- WCuAl (Imma): HISS computed band gap 0.00 eV
- MgRuGa (Pmmm), biaxially strained by +2.4% in the (100) plane, cell otherwise fixed: HISS computed band gap 0.00 eV
- MgCd4Se5 (I-4): GW (G0W0 from PBEsol) computed band gap 1.63 eV
- Ti2Si2TeSe (P4mm), in the Zr2Si2TeSe lattice: sX-LDA computed band gap 0.00 eV
- MgCdSSe (Pmm2), under biaxial strain of -0.8% in the (010) plane: DD-RSH-CAM computed band gap 3.10 eV
- BaZn2Ge2 (I4/mmm): DFT-HSE06 computed band gap 0.00 eV
- WMoO4 (Cmmm), -1.5% uniaxial strain along [001]: r²SCAN-L computed band gap 0.00 eV
- NbPt4 (I4/m): LAK computed band gap 0.00 eV